titanium oxide (TiO₂) (No. 227) by GGA-PBEsol => density 1.826 g/cm³, mean distance to the nearest neighbour 1.806 Å, lattice constant a 8.344 Å, shortest distance from Ti to another atom 1.806 Å; vs measured: TiO2 (rutile, P42/mnm): density = 4260 kg/m³, or 4.26 g/cm³ (298 K)